GaN, complex formed by a substitutional iron impurity at the gallium site and a substitutional boron impurity at the gallium site (Fe_Ga–B_Ga), charge -1, spin 2, about C1 symmetry, nucleus: Ga with 4 N at 1.91 to 2.00 Å, 3.09 Å from the atom with the most spin by HSE06 hybrid DFT (remark: the isotropic part lacks core polarization) => ⁶⁹Ga A-tensor eigenvalue of least magnitude 3.94 MHz, gallium-69 hyperfine parameter along the principal axis of second-strongest coupling 4.90 MHz, ⁶⁹Ga A-tensor eigenvalue of largest magnitude 6.20 MHz